First-principles data

α-cristobalite SiO2(101) at a hydroxyl coverage of 4.9 nm⁻² (one OH per silanol Si), reaction O-GeMe3* + H → O-GeMe2* + CH4 (ligand's removal by a hydrogen atom; following O-H* + GeMe4 → O-GeMe3* + CH4; the grafted Ge is bonded to one O of the surface), 1.63 nm² cell
functional: r2SCAN+rVV10
remark: not checked against measurements
energy of adsorption of the unreacted species (exothermic taken as negative): -0.06 eV
final-state energy with the by-product desorbed, referenced to the isolated reactants: -1.16 eV
ΔE (separated reactants → adsorbed products, before desorption): -1.34 eV
ΔE_des (gaseous product): 0.17 eV

otherwise H-covered Ge(001)-2×1, reaction Si3H8(g) → Si2H5* + SiH3* (dissociative adsorption; Si2H5 goes to the Ge atom and SiH3 to the Sn atom) at the two atoms of one dimer (bare Ge and bare Sn), 2.56 nm² cell
functional: r2SCAN+rVV10
remark: not checked against measurements
precursor-state adsorption energy before reaction (negative = bound): -0.59 eV
energy of the product at the best site found, relative to the separated reactants: -1.94 eV

Cl-Si(100) surface (2×1, 1 Cl on each dimer atom), etch step (*Ge)(*Si)(*SiCl)SiCl + Cl2(g) → (*Si)(*SiCl)SiCl2 + *GeCl (Cl2 breaking the Si-Ge back bond; Ge in place of one of the site's Si neighbours), 1.18 nm² cell
functional: r2SCAN+rVV10
remark: not checked against measurements
adsorption energy of the pre-reaction complex (negative if exothermic): -0.19 eV
relative energy of the product (separated reactants = 0): -1.37 eV

Cl-terminated Ge(001)-(2×1), reaction Si2H6(g) + Cl* → SiH3* + SiH3Cl(g) (exchange with a surface group; the two bonds swap partners) at a surface Ge atom, 2.56 nm² cell
functional: r2SCAN+rVV10
remark: not checked against measurements
precursor-state adsorption energy before reaction (negative = bound): -0.23 eV
energy change on going from the separated reactants to the separated products: -0.75 eV
reaction energy ΔE, separated reactants → adsorbed products (before desorption): -0.88 eV
energy required to desorb the gaseous product: 0.13 eV

bare InAs(110), reaction H2O → OH* + H* (dissociative adsorption), 1.57 nm² cell
functional: r2SCAN+rVV10
remark: not checked against measurements
precursor-state adsorption energy before reaction (negative = bound): -0.88 eV
product energy referenced to the separated reactants: 0.20 eV
energy of the product at the best site found, relative to the separated reactants: -0.15 eV

β-Si3N4(0001) functionalized with 6.0 NH2 and 6.0 NH per square nanometer, reaction N-SiH2(NEt2)* + N2H4 → N-SiH2(NHNH2)* + HNEt2 (co-reactant's ligand exchange; following N-H* + SiH2(NEt2)2 → N-SiH2(NEt2)* + HNEt2; the grafted Si is bonded to one NH of the surface), 1.50 nm² cell
functional: r2SCAN+rVV10
remark: not checked against measurements
energy of adsorption of the unreacted species (exothermic taken as negative): -0.47 eV
final-state energy with the by-product desorbed, referenced to the isolated reactants: -0.04 eV
ΔE (separated reactants → adsorbed products, before desorption): -0.35 eV
ΔE_des (gaseous product): 0.32 eV

H-terminated Si(001)-(2×1), reaction GeH3SiH3(g) + H* → GeH3* + SiH4(g) (exchange with a surface group; the molecule's Ge atom gives one of its own H atoms to the leaving group, and takes the surface's) at a surface Ge atom next to Si, 2.36 nm² cell
functional: rev-vdW-DF2//r2SCAN+rVV10
remark: not checked against measurements
energy of adsorption of the unreacted species (exothermic taken as negative): -0.37 eV
final-state energy with the by-product desorbed, referenced to the isolated reactants: -0.44 eV
ΔE (separated reactants → adsorbed products, before desorption): -0.68 eV
ΔE_des (gaseous product): 0.23 eV

diamond(001)-2×1 with H on all other surface sites, reaction B(CH3)3(g) → B(CH3)2* + CH3* (dissociative adsorption) at the two atoms of one dimer (bare C and bare C), 1.01 nm² cell
functional: r2SCAN+rVV10
remark: not checked against measurements
precursor-state adsorption energy before reaction (negative = bound): -0.38 eV
product energy referenced to the separated reactants: -2.33 eV

OH-terminated α-Al2O3(0001) with a bridging-OH coverage of 15.3 per nm², reaction O-H* + Ni(acac)2 → O-Ni(acac)* + Hacac (first ligand exchange), 1.37 nm² cell
functional: RPBE//r2SCAN+rVV10
remark: not checked against measurements; a structure isn't fully relaxed
precursor-state adsorption energy before reaction (negative = bound): 0.56 eV

bare amorphous HfO2, ligand transfer O* + BF3 → O-BF2* + F*, which hands F to a top Hf atom (originally bonded to 5 O), 1.19 nm² cell
functional: rev-vdW-DF2//r2SCAN+rVV10
remark: not checked against measurements; a ligand has nearly transferred in the adsorbed state; one patch of a glass that a learned potential made
adsorption energy of the unreacted molecule (negative = exothermic): -2.05 eV

H-covered 3C-SiC(001)-2×1, reaction NH3(g) + H* → NH2* + H2(g) (exchange with a surface group; the two bonds swap partners) at a surface Si atom, 1.52 nm² cell
functional: ωB97M-V//r2SCAN+rVV10
remark: not checked against measurements
precursor-state adsorption energy before reaction (negative = bound): -0.27 eV
energy change on going from the separated reactants to the separated products: -0.33 eV
reaction energy ΔE, separated reactants → adsorbed products (before desorption): -0.39 eV
energy required to desorb the gaseous product: 0.06 eV

clean GaAs(001)-c(4×4)β, reaction Sb(CH3)3(g) → Sb(CH3)2* + CH3* (dissociative adsorption) at the two atoms of one dimer (bare As and bare As), the dimer is the middle one of its block, 1.28 nm² cell
functional: rev-vdW-DF2//r2SCAN+rVV10
remark: not checked against measurements
precursor-state adsorption energy before reaction (negative = bound): -0.43 eV
energy of the product at the best site found, relative to the separated reactants: -0.66 eV

NH-terminated TiN(111) with NH at every N site of the next layer, reaction N-H* + Zr(NMe2)4 → N-Zr(NMe2)3* + HNMe2 (first ligand exchange), 0.93 nm² cell
functional: rev-vdW-DF2//r2SCAN+rVV10
remark: not checked against measurements
precursor-state adsorption energy before reaction (negative = bound): -0.83 eV
energy change on going from the separated reactants to the separated products: -0.89 eV
reaction energy from separated reactants to separated products, best site found: -1.27 eV
reaction energy ΔE, separated reactants → adsorbed products (before desorption): -0.88 eV
energy required to desorb the gaseous product: -0.01 eV

α-AlF3(01-12) at its fivefold site, ligand transfer F* + SiCl3(CH3) → Cl* + SiFCl2(CH3), which hands Cl to a top Al atom (originally bonded to 5 F), 1.92 nm² cell
functional: rev-vdW-DF2//r2SCAN+rVV10
remark: not checked against measurements
adsorption energy of the unreacted molecule (negative = exothermic): -0.68 eV
reaction energy before product desorption, relative to the separated reactants: -0.50 eV

fluorinated (010)-oriented beta-phase Ga2O3, fluorine areal density 11.6×10¹⁴ cm⁻², ligand transfer F* + SiH2Cl2 → Cl* + SiH2FCl, which hands Cl to a top Ga atom (originally bonded to 3 F and 2 O), 1.37 nm² cell
functional: ωB97M-V//r2SCAN+rVV10
remark: not checked against measurements; the surface is metastable, as it has a lower form
adsorption energy of the unreacted molecule (negative = exothermic): -0.82 eV
reaction energy before product desorption, relative to the separated reactants: -0.96 eV

β-ZrF4(-111), ligand transfer F* + Al(CH3)3 → CH3* + AlF(CH3)2, which hands CH3 to a top Zr atom (originally bonded to 6 F), 1.80 nm² cell
functional: r2SCAN+rVV10
remark: not checked against measurements
adsorption energy of the unreacted molecule (negative = exothermic): -0.87 eV
energy change of reaction, separated reactants to products after desorption: 0.33 eV
reaction energy before product desorption, relative to the separated reactants: -1.24 eV
E_des(product): 1.57 eV